DFT results

Calculations on the (110) face of V2NbTa2C5 in I4/mmm, tetragonal (6.5 Å film) with r²SCAN+SOC yield a surface formation energy of 1.44 J/m2.
With HSE06, we obtain for the (001) surface of BaPt4B4 in I4/m (3.5 Å film) (remark: doubtful: it includes the strain energy of another functional's geometry) a surface formation energy of 1.10 J/m2.
With PET-OMat-S (machine-learned potential), we obtain for SrLaNSe in Pca21 an atomic volume of 27.3 Å3/atom.
With SG4, we obtain for the (11-20) surface of BaCeN2 in P63/mmc (9.1 Å film) an IP of 1.55 eV.
With HSE06, we obtain for Na2GaBO4 in I-4 a CBM effective mass of 0.44 m₀.
With optB88-vdW, we obtain for the (110) face of Ca2PtAu in P4/mmm, tetragonal (9.9 Å film) a work function φ of 3.14 eV.
With PBEsol, we obtain for Sn substituting for Se in zinc-blende CdSe in F-43m (1 in 16) a calculated largest energy gap near the Fermi level of 0.321 eV and a calculated energy gap between occupied and unoccupied states of 0.000 eV. Experiment gives undoped CdSe (sphalerite, F-43m) a band gap of 1.7 eV (300 K, direct).
With HSE06, we obtain for the (010) face of Zr2ZnSi in Amm2, orthorhombic (9.5 Å film) a work function φ of 3.81 eV.